DFT results

Within HISS+SOC, hexagonal zinc diphosphide (ZnP<sub>2</sub>) (space group P6<sub>3</sub>/mmc) (remark: doubtful) is found to have a near-Fermi-level density of states (DOS, window half-width ≈ 0.2 eV) of 0.293 states/eV per atom.
TiRu2 (space group P-6m2) was studied in HSE06, where its formation enthalpy equals -0.12 eV atom⁻¹.
hexagonal CNTaZr (space group P6<sub>3</sub>mc) was studied in LDA, where its formation enthalpy equals -1.42 eV atom⁻¹.
Within MACE-MPA-0 (machine-learned potential), cubic CuHfNi<sub>4</sub> (space group F-43m) is found to have a G<sub>VRH</sub> of 79.50 GPa, an aggregate Young's modulus Y (VRH) of 209.2 GPa, an elastic stiffness constant C<sub>11</sub> of 273.9 GPa, an elastic stiffness constant C<sub>12</sub> of 147.4 GPa, an elastic stiffness constant C<sub>44</sub> of 92.62 GPa and a ν<sub>VRH</sub> of 0.316.